Simulation summary

Formula & Symmetry & Theory & Remark & Alloy formation enthalpy from the F4̄3m parent compounds SiC and SiGe [meV per atom] \\
\hline
Si₂GeC & P4̄m2 & DFT (LDA) & doubtful: the cell and its end members may not have kept one structure & 408.7 \\
Si4GeC3 & P-43m & DFT (r2SCAN) & doubtful: it includes the strain energy of another functional's geometry & 437.2 \\